crystal, space group, functional, result
tetragonal In₄P₂AsSb, No. 121, PET-OMat-S (machine-learned potential), formation energy -0.17 eV/atom
hexagonal TiO₂ (titanium oxide), No. 180, DFT-PBE, energy relative to the P3121 structure -0.01 meV/atom